Computed values

Within HSE, Hg3ZnTe4 in I-42m (remark: k-mesh untested) is found to have a phonon thermal conductivity along a at 300 K from the BTE with HSE06 force constants of 0.99 W/mK, a HSE06 phonon thermal conductivity in the b direction at 300 K from Boltzmann transport theory of 0.99 W/mK, a lattice thermal conductivity along the c axis at 300 K (BTE, HSE06) of 1.01 W/mK, a κ$_{L}$,avg (300 K, isotopically pure, BTE, HSE06) of 1.00 W/mK and a lattice thermal conductivity along the most conductive direction at 300 K from the Boltzmann transport equation with HSE06 of 1.01 W/mK.
AgCo$_{4}$GaSe$_{8}$ in #216 was studied in HSE, where its phonon thermal conductivity along a at 300 K from the BTE with HSE06 force constants equals 8.71 W/mK, its HSE06 phonon thermal conductivity in the b direction at 300 K from Boltzmann transport theory equals 8.71 W/mK, its lattice thermal conductivity along the c axis at 300 K (BTE, HSE06) equals 8.71 W/mK, its HSE06 BTE mean free path Λ$_{50}$ at 50% thermal conductivity accumulation at 300 K equals 147.4 nm, its κ$_{L}$,avg (300 K, isotopically pure, BTE, HSE06) equals 8.86 W/mK and its proportion of heat-carrying phonon scattering due to 4-phonon interactions at 300 K (Peierls-Boltzmann equation, HSE06 hybrid functional) equals 4.3 %.